Simulation summary

Formula, Symmetry, Theory, Remark, Energy of mixing from MgZnIn and MgCdIn in the F-43m structure [meV/atom]
Mg₂ZnCdIn₂, #115, r²SCAN+D4, doubtful: the cell and its end members may not have kept one structure, -2.050